Computed values

## C_B-doped cubic BN (F-43m) at 1.56% B-site occupancy (1.3×10^21 cm^-3), periodic impurity array (q = 0), undoped r2SCAN latt. params., site sym. 3m, w/o SOC
r²SCAN results
remark: not checked against measurements
theoretical first moment of the majority-spin C p-derived in-gap band, measured from the VBM: 3.38 eV
theoretical onset of the majority-spin C p-derived gap state above the VBM: 3.18 eV
theoretical upper edge of the majority-spin carbon p level in the band gap above the valence-band maximum: 3.46 eV
occupied fraction of the majority-spin C p-derived defect level in the energy gap: 100 %
share on C of the majority-spin C p level in the gap: 45 %

## In-Ga-Zn oxide (amorphous, 3:2:1 metal atomic ratio), O atom (bonded to 3 In and 1 Zn; 3.06 Å from the defect) at an O vacancy holding two H (charge +2; as one H on metal and a hydroxyl; the missing O was bonded to 1 In, 1 Ga and 1 Zn; nearest metals Zn at 1.9 Å, Ga at 1.9 Å, In at 2.3 Å, Ga at 3.3 Å and In at 3.7 Å)
HSE06 on r²SCAN geometries results
remark: such values missed their lab check; a learned potential made the glass; the sign means little, as η is near 1
C_Q(¹⁷O): 2.05 MHz

## rhombohedral Sb2Te3 (space group R-3m), Au on Sb's site, with the pure elements as reservoirs
r²SCAN+rVV10 with HSE06 band edges results
remark: an unsure finite-size correction; not checked against measurements
formation energy with the Fermi level at midgap: 0.14 eV
thermodynamically stable charge state at E<sub>F</sub> = E<sub>VBM</sub> + E<sub>g</sub>/2: -2 e

## bare NiAl(110) surface, ordered monolayer of the phosphonic acid C6H7O3P (R-PO(OH)2 → RPO3H* + ½ H2, R = phenyl)
rev-vdW-DF2 results
remark: this kind of calculation missed its lab check
grafting density σ with the lower energy per molecule (tested at 3.46 and 4.33): 3.46 molecules/nm²

## amorphous indium-gallium oxide (1:5 In:Ga), O atom (bonded to 3 Ga; 2.80 Å from the defect) at an O vacancy (charge +2; the missing O was bonded to 1 In and 2 Ga; nearest metals Ga at 2.2 Å, In at 2.3 Å, Ga at 2.7 Å, Ga at 2.9 Å and Ga at 3.3 Å)
HSE06 on r²SCAN geometries results
remark: such values missed their lab check; a learned potential made the glass
C_Q(¹⁷O): 4.83 MHz

## amorphous In-Ga-Zn oxide (In:Ga:Zn = 3:1:2), O atom (bonded to 3 In and 1 Ga; 3.95 Å from the defect) at an O vacancy with one H 4.0 Å away (charge -1; as H on metal; the missing O was bonded to 2 In and 2 Zn; the metals nearest to the vacant site are In at 1.3 Å, In at 1.7 Å, In at 2.8 Å, Zn at 3.8 Å and Ga at 3.8 Å)
LAK on r²SCAN geometries results
remark: such values missed their lab check; a learned potential made the glass; metals trap two of the electrons, and in HSE06 such forms are almost never as stable as charge +1
C_Q(¹⁷O): -2.01 MHz

## NH<sub>2</sub>/NH-terminated β-Si<sub>3</sub>N<sub>4</sub>(0001) (6.0 and 6.0 nm⁻², respectively), reaction N-H* + P(NMe2)3 → N-P(NMe2)2* + HNMe2 (first ligand exchange), cell area 1.50 nm²
RPBE//r²SCAN+rVV10 results
remark: not checked against measurements
reactant adsorption energy (negative if bound): 0.28 eV
reaction energy with reactants and products at infinite separation: 0.27 eV
ΔE<sub>rxn</sub> from separated reactants to products still adsorbed on the surface: 0.44 eV
desorption energy of the gas-phase product: -0.17 eV

## bond cleavage in HCHO* yielding CH<sub>2</sub>* and O* on the (110) facet of Mo after preadsorption of 2.3 C5H4Et per nm², supercell area of 1.75 nm²
r²SCAN+rVV10//rev-vdW-DF2 results
remark: the same calculation in rev-vdW-DF2 missed its lab check on clean surfaces' barriers; any barrier to entering the layer is left out
E<sub>TS</sub> relative to the gas-phase reactant: -2.13 eV

## reaction Co(tmeda)Cl2* + BH2* → Co(tmeda)Cl* + BH2Cl* on Co(0001), tmeda: tetramethylethylenediamine
harmonic transition-state theory on optB88-vdW//rev-vdW-DF2 results
remark: the same calculation in rev-vdW-DF2 missed its lab check on barriers; a bond is so stretched that an adsorbate may be little more than its pieces; the barrier may be far too high, as the path may not begin at the reactant's lowest pose; the path's real top is probably higher; only an estimate, as no saddle converged; further bonds break past the saddle
log10 of the forward reaction rate per site in s⁻¹ at unit coverages and 200 °C: -5.6
log10 of the forward reaction rate per site in s⁻¹ at unit coverages and 300 °C: -2.5
log10 of the forward reaction rate per site in s⁻¹ at unit coverages and 400 °C: -0.3

## HfO2 (space group Pca21), Y on Hf's site next to interstitial H, charge -1, spin 1/2, about C1 symmetry, nucleus: O with 4 Hf at 2.10 to 2.27 Å and 1 H at 2.29 Å, 2.29 Å from the atom with the most spin
r²SCAN on HSE06 geometries results
remark: this charge is never the stable one; the electron may be partly the host's own
eQV_zz/h at the ¹⁷O nucleus: -1.35 MHz
net spin within the atom's Voronoi cell: 0.038 electrons

## amorphous gallium-zinc oxide (1:5 Ga:Zn), O atom (bonded to 1 Ga and 2 Zn at 1.84 to 1.96 Å) (the higher in coupling of 2 such), non-defective cell, melt-quench realization 4
HSE06 on r²SCAN geometries results
remark: such values missed their lab check; a learned potential made the glass
C_Q(¹⁷O): 5.72 MHz

## clean (111) surface of rhodium, Si atom (in C3H9Si; bonded to 3 C, and to Rh of the surface) of the adsorbed product of the step SiMe3(NMe2) → SiMe3* + NMe2*, surface concentration Γ = 1.01 nm⁻²
RPBE ΔSCF on r²SCAN+rVV10 geometries results
remark: not checked against measurements; the product may have lower forms
core-level Si 2p3/2 binding-energy shift (relative to Si bonded to N and 3 C in gaseous SiMe3(NMe2), after adding the adsorbate-free surface's work function): -1.72 eV

## GeSe<sub>2</sub> (amorphous), reaction Ge-Se + HCl → Ge-Cl + H-Se of one molecule with one Ge-Se bond, pre-reaction complex, site: 2.4 Å Ge–Se bond selected for low product energy, Ge coordinated by 4 Se, leaving Se by 2 Ge, angle to the bond 79°
r²SCAN+rVV10 results
remark: a learned potential made the glass
r(Ge_attacked–Se_leaving): 2.41 Å
d(Ge–Cl) between the attacked atom and the Cl from the molecule: 4.35 Å
interatomic distance between the reacting molecule's Cl and the migrating H: 1.30 Å
distance between the leaving-group selenium and the transferring hydrogen: 2.51 Å

## F-43m GaSb host with selenium incorporated at 1.56% of the antimony lattice positions (2.7×10²⁰ cm⁻³), neutral dopants in a periodic supercell, lattice constants fixed at the undoped r2SCAN+rVV10 values, without SOC
LAK on r²SCAN geometries results
remark: the same calculation in HSE06 missed its lab check; the sampled k-points may miss some valleys
increase in the absorption threshold energy on adding the same number of electrons to the undoped host in jellium: 0.384 eV
optical effective mass of the undoped host with the same number of electrons added in a jellium background: 0.162 m0
unscreened plasma energy ħω_p of the undoped host at the same electron density in jellium: 1.53 eV

## Si (space group Fd-3m, #227), ordered alloy with Te substituting for 1 of 16 Si atoms, Si<sub>15</sub>Te (R3m), uncharged cell, pure shear stress on (111) along [11-2], other stresses zero
r²SCAN results
remark: the cell distorts with no load, and only one orientation of that was followed; a metastable form, as the cell has a lower one with no load
d(Si–Si) (most elongated Si–Si bond, shear strain γ = 0%): 2.357 Å
d(Si–Si) (most elongated Si–Si bond, shear strain γ = 1.4%): 2.361 Å
d(Si–Si) (most elongated Si–Si bond, shear strain γ = 3.5%): 2.367 Å
d(Si–Si) (most elongated Si–Si bond, shear strain γ = 7%): 2.376 Å
d(Si–Si) (most elongated Si–Si bond, shear strain γ = 8.8%): 2.381 Å
d(Si–Si) (most elongated Si–Si bond, shear strain γ = 9.6%): 2.383 Å

## TiSi<sub>2</sub> (space group Fddd, #70), random distribution of Al on the Si sublattice, 4% of Si sites, equivalent to 2.9 per 100 total lattice sites
PBEsol results
density of states at the Fermi level: 0.41 states/(eV atom)